First-principles data

subsurface N_i beneath Si/Ti-terminated TiSi(210), axes b < c < a, the most weakly bound atom of an adsorbed layer of 5.1 N atoms/nm² (5 per cell), with the others left on the surface, most stable site 2.15 to 4.3 Å deep by rev-vdW-DF2 => largest displacement of a host atom (in the cell, from all its N atoms together) 0.36 Å, strain energy of the host lattice (in the cell, from all its N atoms together) 1.87 eV
subsurface fluorine occupying an interstitial position in Si-terminated IrSi(011), axes b < a < c, weakest-bound atom of a 5.1 F atoms/nm² adlayer (4 per cell), rest left on the surface, most stable site within 2.15 Å below the surface by rev-vdW-DF2 (remark: a host atom moved far off its site) => largest displacement of a host atom (in the cell, from all its F atoms together) 1.40 Å, strain energy of the host lattice (in the cell, from all its F atoms together) 2.06 eV
subsurface interstitial P under the Ti(0001) surface, 1.9 P atoms/nm², most stable site 2.15 to 4.3 Å deep by rev-vdW-DF2 (remark: magnetic, but relaxed without spin; a whole plane shifted sideways, so it may depend on the slab's size) => largest displacement of a host atom 1.07 Å, strain energy of the host lattice 1.90 eV